{"formula": "Y2Ba3O5F2", "sg": "I4/mmm", "xc": "DFT (r2SCAN)", "G-modulus [GPa]": 38, "elastic modulus [GPa]": 100}
{"formula": "Mn2Co11Pt7", "sg": "P-1", "xc": "DFT (r2SCAN)", "magnetic moment [μB/atom]": 1.58}
{"formula": "Ta2PbPS2", "sg": "P-6m2", "xc": "DFT (r2SCAN)", "magnetic moment [μB/atom]": 0.00}
{"formula": "Hf2ScAuN2", "sg": "P63/mmc", "case": "(10-11)-oriented surface", "xc": "DFT (LDA)", "E_surf [J/m²]": 2.01}
{"formula": "NiPd", "sg": "Fd-3m", "case": "elements: metals", "xc": "DFT (r2SCAN)", "E_form of the lowest-energy stoichiometric antisite pair [eV]": 0.77}
{"formula": "SnZn6O8", "sg": "Fm-3m", "xc": "DFT (r2SCAN)", "magnetic moment [μB/atom]": 0.00}
{"formula": "Nb5Ge4", "sg": "Pnma", "xc": "DFT (r2SCAN)", "formation energy from the elements [eV/atom]": -0.46}
{"formula": "SnGe2As4", "sg": "I-4", "case": "neutral Va_Ge defect, μ_Ge at the Ge-rich limit", "xc": "r2SCAN+rVV10", "defect formation enthalpy ΔHf [eV]": 0.83}